Simulation summary

Task: estimate the LDA result for polar orthorhombic (Pca21) HfO2 with Be on 3.12% of the cation sites and compensating vacancies on 1.56% of the O sites (stress-free, one quasi-random Hf31BeO63 cell, uniform polarization reversal with oxygen crossing the cation planes, through Pbcm) (remark: the same calculation in r2SCAN+rVV10 missed its lab check; real films switch at far lower fields).
Answer: Ec (intrinsic, max. path slope, forward) 25.9 MV/cm and intrinsic Ec from the steepest slope of the path (backward) 17.3 MV/cm

Q: What does CCSD(T)//ωB97X-D3(BJ) give for the gas-phase dissociation GeHEt2 → GeEt2 + H (remark: not checked against measurements)?
A: The 0 K bond dissociation energy is 2.33 eV.

Task: estimate the ωB97M-V//ωB97X-D3(BJ) result for gaseous W(CO)2(NH3) (name: amminedicarbonyltungsten) (remark: not checked against measurements; spin-contaminated).
Answer: vertical electron affinity 0.69 eV

Q: What does B2GP-PLYP-D3(BJ)//ωB97X-D3(BJ) give for the gas-phase dissociative ionization e⁻ + Se(tBu)Cl → SeCl⁺ + tBu + 2 e⁻ (remark: not checked against measurements)?
A: The 0 K thermochemical threshold energy is 11.80 eV.

Task: estimate the rev-vdW-DF2 result for the SiI3CH3 adsorbate on the Si termination of hexagonal MoSi2(10-11).
Answer: ΔE_ZPE upon adsorption 0.01 eV, net QTAIM charge on the adsorbate 0.04 e, Δφ on adsorption at 1.07 nm² per adsorbate -0.31 eV and maximum harmonic vibrational wavenumber of the adsorbate 3032 cm^-1

Q: What does ωB97M-V/SMD//B3LYP-D4 give for the aq. reaction producing GeF3(OH) + SiH4 from H2O + GeF3(SiH3) (non-ionized species at 1 mol·L⁻¹ in pure water, solvent not modeled explicitly) (remark: checked against only a few measurements)?
A: The ΔG_rxn at 25 °C is 4.5 kJ/mol and the electronic energy of reaction is 21.4 kJ/mol.

Task: estimate the r²SCAN-D4/SMD//B3LYP-D4 with 12 explicit outer waters result for the reaction [Hg(H2O)6]²⁺ + C3H4N2 ⇌ [Hg(C3H4N2)(H2O)5]²⁺ + H2O in aqueous solution (ligand, in any protonation state: pyrazole) (remark: the same calculation in ωB97M-V/SMD missed its lab check; the method's mean absolute error on like measurements is 1.9 log units).
Answer: log K for binding at 25 °C 4.7

Task: estimate the r2SCAN result for an O atom (neighbours Ga at 1.81 Å (which has 4 O), Zn at 1.88 Å (4 O), In at 2.10 Å (5 O); 3.72 Å from the defect) at an O vacancy holding one H (charge -1; as H on metal; the missing O was bonded to 2 In and 1 Zn; nearest metals Zn at 1.4 Å, Ga at 1.5 Å, In at 2.4 Å, Zn at 2.9 Å and Zn at 3.5 Å) in amorphous InGaZnO4 quenched at 3 K/ps (remark: such values missed their lab check; a learned potential made the glass; metals trap two of the electrons, and in HSE06 such forms are almost never as stable as charge +1).
Answer: ¹⁷O NMR quadrupolar coupling parameter C_Q 5.51 MHz and EFG asymmetry parameter η 0.39

Q: What does PBEsol give for the band of the bend of SiH bonded to two Cl and Ge (the lower in wavenumber of 2 such; one mode per cell) at the reacting site after the step SiH2Cl2(g) → SiHCl2* + H* (at the two atoms of one dimer (bare Ge and bare Ge)) on bare silicon (001) surface with a 2×1 reconstruction (slab model with a cell area of 2.4 nm²) (remark: not checked against measurements; the product may have lower forms)?
A: The IR intensity per cell with the field normal to the surface is 76 km/mol.

Q: What does B2GP-PLYP-D3(BJ)//ωB97X-D3(BJ) give for the gas-phase dissociative ionization e⁻ + MoF2Cl3 → MoF2Cl2⁺ + Cl + 2 e⁻ (remark: not checked against measurements)?
A: The 0 K thermochemical threshold energy is 11.31 eV.

Q: What does rev-vdW-DF2 give for the cleavage of the N,N'-dimethylacetamidinate ligand from AlH(Me-amd) adsorbed on Ni(111) (both fragments remaining adsorbed) (Me-amd: N,N'-dimethylacetamidinate)?
A: The transition-state Al–N bond length for the bond being broken is 3.53 Å, the TS imaginary mode frequency with a frozen slab (absolute value) is 49 cm^-1, the net Bader charge of the adsorbate at the transition state is 0.67 e and the change in forward activation energy on including zero-point energy is -0.02 eV.

Task: estimate the r²SCAN with semicore states result for a Zn atom (bonded to 5 O at 2.08 to 2.17 Å) in amorphous indium zinc oxide with an atomic In:Zn ratio of 1:3 (melt-quench model no. 3, without defects) (remark: such values missed their lab check; a learned potential made the glass).
Answer: ⁶⁷Zn C_Q 21.5 MHz

Q: What does rev-vdW-DF2 give for Ti(N(CH3)2)4* → Ti(N(CH3)2)3* + N(CH3)2* on the Al-terminated Al3Ti(110) surface (remark: this method puts whole depositions too far uphill)?
A: The reaction energy relative to isolated adsorbed species, without coadsorbate interactions is -1.34 eV.

Task: estimate the r²SCAN-D4//ωB97X-D3(BJ) result for the gas-phase silylation reaction Al(CH3)2Cl + SiHCl3 → Al(SiCl3)(CH3)Cl + CH4 (remark: not checked against measurements).
Answer: ΔH‡ (298 K, singlet path, vs. separated reactants) 110.1 kJ/mol

Task: estimate the rev-vdW-DF2 result for the CH2CH* + O* → CH2C* + OH* step on the (321) surface of Mo.
Answer: transition-state C–H bond length for the bond being broken 1.54 Å, r(H···O) of the newly forming bond in the transition structure 1.25 Å, TS imaginary mode frequency with a frozen slab (absolute value) 1494 cm^-1, net Bader charge of the adsorbate at the transition state -1.98 e and change in forward activation energy on including zero-point energy -0.11 eV

Task: estimate the PBE0-D3(BJ) result for gaseous P(nPr)3.
Answer: P-C bond length (central atom to ligand) 1.848 Å, intrinsic atomic orbital (IAO) charge of the central P atom 0.52 e and q_Bader(P), central atom 1.49 e

Q: What does PBEsol give for TiO2 in the anatase structure with Ti-site substitution of 1 Ce per 8 f.u. (stress-free, space group Cm, the ideal anatase cell's axes a ≤ b) (remark: the same calculation in r2SCAN+rVV10 missed its lab check; functionals give different space groups; the cell is polar, so this may be a frozen ferroelectric's response)?
A: The wavenumber of the soft transverse optical phonon polarised along a is 38 cm^-1, the polar soft-mode frequency ωSM along b is 25 cm^-1, the ω_soft (E ∥ c) is 228 cm^-1, the proportion of the ionic dielectric response along a arising from the soft phonon is 0.75, the soft-mode share of the b-axis lattice permittivity is 0.44 and the Δε_soft/ε_ion along c is 0.11.

Q: What does PBE0-D3(BJ)/SMD//B3LYP-D4 with no outer waters and a literature proton hydration energy give for the formation of neutral [MgCl(OH)(H2O)4] and H⁺ from the [MgCl(H2O)5]⁺ cation in water (remark: the same calculation in ωB97M-V/SMD missed its lab check; the method's mean absolute error on like measurements is 4.1 log units)?
A: The acidity constant pK_a at 25 °C is 15.1.

Task: estimate the r²SCAN+rVV10 result for a free-standing (-101) film of 8 cation layers cut from monoclinic (P21/c) HfO2 (at +1.5% biaxial strain, bare) (remark: not checked against measurements).
Answer: in-plane σ_bulk parallel to the 5.26 Å cell edge at the same strain (σ > 0 in tension) 6.15 GPa, bulk stress σyy at the same strain (y in-plane and perpendicular to the 5.26 Å cell edge, tension positive) 5.71 GPa, absolute in-plane shear stress of the equally strained bulk along the 5.26 Å lattice vector 0.01 GPa, in-plane surface stress τ in the direction of the 5.26 Å cell vector (positive in tension) -4.44 N/m, in-plane surface stress normal to the 5.26 Å lattice vector (positive = tensile) 1.61 N/m and absolute off-diagonal component of the surface stress tensor, with one axis along the 5.26 Å cell edge 0.02 N/m

Q: What does RPBE give for Rh self-diffusion along the coincidence interface of Rh(111) with β-Si3N4(0001) (25:3 surface unit cells, twist angle 30°, in-plane strain in Si3N4 of 2% and 2%) (remark: the same calculation in r2SCAN missed its lab check; an idealized interface)?
A: The Ea along [-101], with any defect formation energy included is 1.80 eV, the Ea along [1-21], with any defect formation energy included is 1.80 eV and the activation energy in the easiest direction minus the bulk value is -1.64 eV.

Q: What does r2SCAN give for Pt on Ru's site at the coherent twin boundary on (10-12) in hexagonal Ru (P6_3/mmc) (remark: not checked against measurements)?
A: The E_seg at the tighter in-plane site of the fault, negative for binding is 0.131 eV and the ΔE_seg (most favorable site near the fault, negative = segregation favored) is -0.169 eV.

Q: What does binary-encounter-Bethe (BEB) theory on Hartree-Fock orbitals with an ωB97M-V threshold give for gaseous SeEt2 (name: diethylselenium) (remark: not checked against measurements)?
A: The peak electron-impact total ionization cross section (TICS) is 15.5 Å² and the electron impact energy at maximum σ_ion is 68 eV.

Q: What does r²SCAN+rVV10 give for the reaction Si-O + H2O → Si-OH + H-O of one molecule with one Si-O bond in borosilicate glass with four B to 15 Si (modelled as Si30B8O72) (at one 1.63 Å bond picked for a low transition state and for a low product, with the attacked Si bonded to 4 O, and the leaving O to 1 B and 1 Si at an angle of 137° to the bond) (remark: this method missed its lab check on reaction energies; the glass is a bond-switching model)?
A: The reaction energy relative to the gas-phase molecule and the pristine glass (negative = exothermic) is -0.83 eV.

Task: estimate the PBEsol ΔSCF on r²SCAN+rVV10 geometries result for a Ru atom (bonded to 6 C, and to 2 Si and 2 Ti of the surface) of intact adsorbed RuCp2 on bare (001) surface of C54-TiSi2 (areal coverage of 0.64 per square nanometer) (remark: not checked against measurements; the thin slab distorts; the surface is metastable, as it has a lower form; partly dissociated, with a bond stretched by over 18%; less sure for a transition metal in a compound).
Answer: core-level Ru 3d5/2 binding-energy shift (relative to Ru bonded to 10 C in gaseous RuCp2, after adding the adsorbate-free surface's work function) -1.83 eV